Computed values

V2N (space group P-31m), interstitial Mo; DFT (r2SCAN); Bader charge on Mo: -0.89 e; atomic magnetic moment of molybdenum: 0 Bohr magnetons; trace of the relaxation volume tensor: 19.2 Å³; shortest molybdenum-vanadium distance: 2.10 angstrom